r²SCAN + SOC + Boltzmann transport with a constant relaxation time gives HfRhGe (space group P-62m) (r2SCAN structure) (remark: the same calculation in r2SCAN missed its lab check on Hall coefficients for a constant mean free path) an ordinary low-field Hall coefficient RH for B ∥ a at 295 K (negative for electrons) of 1.55 ×10⁻¹⁰ m³/C, an ordinary weak-field Hall coefficient at 295 K with the field along the c axis (negative for electron-like carriers) of 5.41 ×10⁻¹⁰ m³/C and a directional mean of the ordinary Hall coefficient for ωcτ ≪ 1 at 295 K (RH < 0 for electrons) of 2.84 ×10⁻¹⁰ m³/C.